VMo5B4 in No. 83 by r2SCAN meta-GGA => partial DOS of V 3d states at EF per eV and V atom 0.91, partial DOS of Mo 4d states at EF per eV and Mo atom 0.61, partial DOS of B 2p states at EF per eV and B atom 0.084
La4AgC in No. 15 by r2SCAN meta-GGA => partial DOS of La 5d states at EF per eV and La atom 0.86, partial DOS of La 4f states at EF per eV and La atom 0.092, partial DOS of Ag 4d states at EF per eV and Ag atom 0.045, partial DOS of C 2p states at EF per eV and C atom 0.16
TaMo in No. 65 by r2SCAN meta-GGA => partial DOS of Ta 5d states at EF per eV and Ta atom 0.66, partial DOS of Mo 4d states at EF per eV and Mo atom 0.52
Ba2Sc3Sn4 in No. 14 by r2SCAN meta-GGA => partial DOS of Ba 5d states at EF per eV and Ba atom 0.15, partial DOS of Sc 3d states at EF per eV and Sc atom 0.38, partial DOS of Sn 5s states at EF per eV and Sn atom 0.007, partial DOS of Sn 5p states at EF per eV and Sn atom 0.10
Cu2GeO3 in No. 44 by r2SCAN meta-GGA => partial DOS of Cu 3d states at EF per eV and Cu atom 0.035, partial DOS of Ge 4s states at EF per eV and Ge atom 0.00, partial DOS of Ge 4p states at EF per eV and Ge atom 0.00, partial DOS of O 2p states at EF per eV and O atom 0.010
MgNiGa in No. 74 by r2SCAN meta-GGA => partial DOS of Ni 3d states at EF per eV and Ni atom 0.38, partial DOS of Ga 4s states at EF per eV and Ga atom 0.029, partial DOS of Ga 4p states at EF per eV and Ga atom 0.33
Ba4Pt3Ge in No. 25 by r2SCAN meta-GGA => partial DOS of Ba 5d states at EF per eV and Ba atom 0.31, partial DOS of Pt 5d states at EF per eV and Pt atom 0.16, partial DOS of Ge 4s states at EF per eV and Ge atom 0.009, partial DOS of Ge 4p states at EF per eV and Ge atom 0.85
Ca2Zn6Si3 in No. 189 by r2SCAN meta-GGA => partial DOS of Ca 3d states at EF per eV and Ca atom 0.34, partial DOS of Zn 3d states at EF per eV and Zn atom 0.007, partial DOS of Si 3p states at EF per eV and Si atom 0.17
ScPd4Cu in No. 12 by r2SCAN meta-GGA => partial DOS of Sc 3d states at EF per eV and Sc atom 0.33, partial DOS of Pd 4d states at EF per eV and Pd atom 0.21, partial DOS of Cu 3d states at EF per eV and Cu atom 0.11
Hf2CrNi in No. 123 by r2SCAN meta-GGA => partial DOS of Hf 5d states at EF per eV and Hf atom 0.63, partial DOS of Cr 3d states at EF per eV and Cr atom 0.88, partial DOS of Ni 3d states at EF per eV and Ni atom 0.62
SrMgPtAg in No. 160 by r2SCAN meta-GGA => partial DOS of Sr 4d states at EF per eV and Sr atom 0.38, partial DOS of Pt 5d states at EF per eV and Pt atom 0.15, partial DOS of Ag 4d states at EF per eV and Ag atom 0.022
Pt2AgZn in No. 166 by r2SCAN meta-GGA => partial DOS of Pt 5d states at EF per eV and Pt atom 0.56, partial DOS of Ag 4d states at EF per eV and Ag atom 0.042, partial DOS of Zn 3d states at EF per eV and Zn atom 0.008
Zr2MoPd in No. 123 by r2SCAN meta-GGA => partial DOS of Zr 4d states at EF per eV and Zr atom 0.48, partial DOS of Mo 4d states at EF per eV and Mo atom 0.96, partial DOS of Pd 4d states at EF per eV and Pd atom 0.13
Sc3Pd4Si4 in Immm by r2SCAN meta-GGA => partial DOS of Sc 3d states at EF per eV and Sc atom 0.81, partial DOS of Pd 4d states at EF per eV and Pd atom 0.27, partial DOS of Si 3p states at EF per eV and Si atom 0.39
La3Rh4Si4 in No. 217 by r2SCAN meta-GGA => partial DOS of La 5d states at EF per eV and La atom 1.19, partial DOS of La 4f states at EF per eV and La atom 0.093, partial DOS of Rh 4d states at EF per eV and Rh atom 0.98, partial DOS of Si 3p states at EF per eV and Si atom 0.42
Ti3Ge in I-4 by r2SCAN meta-GGA => partial DOS of Ti 3d states at EF per eV and Ti atom 0.96, partial DOS of Ge 4s states at EF per eV and Ge atom 0.011, partial DOS of Ge 4p states at EF per eV and Ge atom 0.11
TiPdIn in Cmcm by r2SCAN meta-GGA => partial DOS of Ti 3d states at EF per eV and Ti atom 0.99, partial DOS of Pd 4d states at EF per eV and Pd atom 0.24, partial DOS of In 5s states at EF per eV and In atom 0.028, partial DOS of In 5p states at EF per eV and In atom 0.23
Y2Ir4InSn3 in No. 115 by r2SCAN meta-GGA => partial DOS of Y 4d states at EF per eV and Y atom 0.82, partial DOS of Ir 5d states at EF per eV and Ir atom 0.53, partial DOS of In 5s states at EF per eV and In atom 0.042, partial DOS of In 5p states at EF per eV and In atom 0.59, partial DOS of Sn 5s states at EF per eV and Sn atom 0.035, partial DOS of Sn 5p states at EF per eV and Sn atom 0.41
NbNi12Al3 in No. 123 by r2SCAN meta-GGA => partial DOS of Nb 4d states at EF per eV and Nb atom 0.23, partial DOS of Ni 3d states at EF per eV and Ni atom 0.54, partial DOS of Al 3p states at EF per eV and Al atom 0.12
Rb3Ag2Br7 in No. 139 by r2SCAN+rVV10 => partial DOS of Ag 4d states at EF per eV and Ag atom 0.29, partial DOS of Br 4p states at EF per eV and Br atom 0.21
Ba2Au4SnSb3 in P-4m2 by r2SCAN+rVV10 => partial DOS of Ba 5d states at EF per eV and Ba atom 0.22, partial DOS of Au 5d states at EF per eV and Au atom 0.095, partial DOS of Sn 5s states at EF per eV and Sn atom 0.025, partial DOS of Sn 5p states at EF per eV and Sn atom 0.41, partial DOS of Sb 5s states at EF per eV and Sb atom 0.027, partial DOS of Sb 5p states at EF per eV and Sb atom 0.36
MgFeAl9 in No. 194 by r2SCAN meta-GGA => partial DOS of Fe 3d states at EF per eV and Fe atom 0.78, partial DOS of Al 3p states at EF per eV and Al atom 0.30
Y4Rh2Pd in No. 166 by r2SCAN meta-GGA => partial DOS of Y 4d states at EF per eV and Y atom 0.48, partial DOS of Rh 4d states at EF per eV and Rh atom 0.16, partial DOS of Pd 4d states at EF per eV and Pd atom 0.078
Sr2Pd4ZnGa3 in No. 115 by r2SCAN meta-GGA => partial DOS of Sr 4d states at EF per eV and Sr atom 0.41, partial DOS of Pd 4d states at EF per eV and Pd atom 0.23, partial DOS of Zn 3d states at EF per eV and Zn atom 0.008, partial DOS of Ga 4s states at EF per eV and Ga atom 0.076, partial DOS of Ga 4p states at EF per eV and Ga atom 0.61